Simulation summary

## tetragonal germanium monophosphide
BEEF-vdW results
average DOS within approximately ±0.2 eV of the Fermi level: 0.208 states/eV per atom
mean carrier speed at the Fermi energy: 14.47 10⁵ m/s

## NaTi2TaO6 [#148]
SevenNet-0 (machine-learned potential) results
V/N: 12.4 Å3/atom